Within PBEsol, a substitutional Y impurity at the Mo site in D019 MoCo3 (1-in-6 replacement) is found to have an average DOS within approximately ±0.4 eV of the Fermi level of 1.009 states/eV per atom, a total magnetic moment per cell of 0.001 μB and a largest atomic spin magnetic moment of 0.000 μB.
Al2 Ga4 N3 P3 [P2] was studied in PBEsol, where its cell parameter a equals 4.970 Å, its b-axis lattice constant equals 4.943 Å and its c equals 7.815 Å.
Be3 Hg1 S2 Te2 [Cmm2] was studied in HSE06, where its conduction-band effective mass equals 0.20 m_0.
A (110) film of Gd1 Hg1 (≈13 Å thick, Gd → La substitution at the outermost Gd sites) was studied in HSE06, where its magnetic moment equals 2.4 μB per atom.
A neutral Mg-site vacancy in Al3 Co1 Mg2 [P63/mmc] (supercell size: 36 atoms, reference: pure elements) was studied in r2SCAN, where its ΔE_f equals 1.8 eV.
In experiments on undoped PbS (NaCl type, Fm-3m), the band gap is 0.42 eV (300 K, direct). Within HSE06, a substitutional Mo impurity at the Pb site in rock-salt lead sulphide (1-in-16 replacement) (remark: doubtful: the moment doesn't fit the electron count, so bands are partly filled on this k-mesh) is found to have a computed widest band gap in the vicinity of the Fermi level of 0.554 eV, a computed highest occupied to lowest unoccupied eigenvalue gap of 0.000 eV, a total magnetic moment per cell of 3 μB and a largest atomic spin magnetic moment of 2.494 μB.
Within SevenNet-0 (machine-learned potential), P1 Sb3 Ti1 [Pm] is found to have a Debye characteristic temperature from elastic data of 171.5 K.
A (100) film of Au1 Ca1 Ga1 (thickness t ≈ 8 Å (ordered-cell indices), Ba substitution at the outermost Ca sites) was studied in rev-vdW-DF2, where its E_vac − E_F equals 2.3 eV.
A (11-20) film of Ba2 Pt1 (≈9 Å thick, Pt → Cu substitution at the outermost Pt sites) was studied in HSE06, where its computed band-gap energy equals 0.0 eV.
Al1 Ba2 P1 Si1 [P21/m] was studied in PBEsol, where its atomic volume equals 31 Å^3/atom.
A neutral Bi vacancy in AgInBi [F-43m] (24-atom cell, from the pure elements) was studied in MS-B86bl, where its ΔE_f equals 0.6 eV.
Within PET-MAD-S 1.6 (machine-learned potential), the (100) surface of La2Sc2Bi2P [I4/mmm] (9.7 Å film) is found to have a surface energy per unit area of 0.9 J m⁻².